- Ca1 Mg3 Mo4 O16 (C2, monoclinic): HSE06 calculated band gap 4.04 eV
- Cs2 F4 O2 Os1 (C2/m, monoclinic): HSE06 calculated band gap 3.24 eV
- Pd1 V4 (Fmmm, orthorhombic): HSEsol calculated band gap 0.00 eV
- (010)-oriented Al6 Mo1 Nb1 surface (C2/m, monoclinic), d_slab = 3.9 Å: PBEsol calculated band gap 0.00 eV
- (010)-oriented Be2 Mg1 S3 surface (Cc, monoclinic), d_slab = 16.4 Å: GW (G0W0@PBEsol) calculated band gap 4.73 eV
- (010)-oriented Mn1 Pd1 Te4 surface (C2/m, monoclinic), d_slab = 6.0 Å: PBEsol calculated band gap 0.00 eV
- (11-20)-oriented Mg2 Pt1 Sr1 surface (R3m, rhombohedral), d_slab = 11.5 Å: PBEsol calculated band gap 0.00 eV
- MgY2Sc, (110) film, about 7 Å thick, with Al for the outermost Mg: PBEsol calculated band gap 0.00 eV
- BaAgBiTe3 (P21/m), (010) surface, 9.0 Å film: HSE06 calculated band gap 1.67 eV
- RuIr8 (I4/mmm), (110) surface, 5.7 Å film: HSE06 calculated band gap 0.00 eV
- (100)-oriented Au1 In8 surface (I4/mmm, tetragonal), d_slab = 14.7 Å: HISS calculated band gap 0.00 eV
- Sc2Te3 (R-3), (11-20) surface, 3.5 Å film: HSE06 calculated band gap 1.62 eV